wurtzite AlN (#186), lithium-zinc pair (Li<sub>Al</sub>–Zn<sub>Al</sub>), charge 0, spin 3/2, about Cs symmetry, nucleus: N with 2 Al at 1.86 Å, 1 Li at 1.96 Å and 1 Zn at 2.04 Å, 3.46 Å from the atom with the most spin
functional: r²SCAN on HSE06 geometries
remark: in a test radical the isotropic part was over 25% off the all-electron value
isotropic hyperfine parameter A<sub>iso</sub> of ¹⁴N: 12.4 MHz
dipolar hyperfine coupling T of ¹⁴N (A∥ = A<sub>iso</sub> + 2T): 9.84 MHz

aqueous-phase scission of the vanadium–oxygen bond in VO(OH)<sub>2</sub>-OVO(OH)<sub>2</sub> (a molecular model for V<sub>2</sub>O<sub>5</sub>) by the F⁻ ion, 3 additional explicit water molecules, 1 M etchant, pathway in which the metal first binds the incoming group
functional: ωB97M-V/SMD//B3LYP-D4
remark: this method missed its lab check; the vibrations don't confirm a saddle; the metal has fewer neighbors than in many solids, so may react far more easily than its film; the metal may hold too few waters; ωB97M-V's barriers on metals are below measured ones; forms with a further bridge, which can be much lower, were left out
gas-phase electronic energy component of the Gibbs free energy of activation at 25 °C: 103.6 kJ mol⁻¹
ΔΔG‡_solv (continuum model, 25 °C): -77.5 kJ mol⁻¹
ZPE contribution to ΔG‡ at 25 °C: 7.0 kJ mol⁻¹
thermal correction to ΔH‡ at 25 °C (ZPE not included): -5.0 kJ mol⁻¹
−TΔS‡ at 25 °C: 13.3 kJ mol⁻¹